Calculated properties

Task: estimate the r2SCAN result for a (110)-oriented slab of ScAg (thickness of about 7 Å, with substitution of the outermost Sc by Lu).
Answer: vacuum work function 3.67 eV

Task: estimate the PBE result for a (0001)-oriented surface of rhombohedral Zr$_3$CN in R-3, No. 148 (slab thickness = 21.1 Å).
Answer: vacuum work function 4.14 eV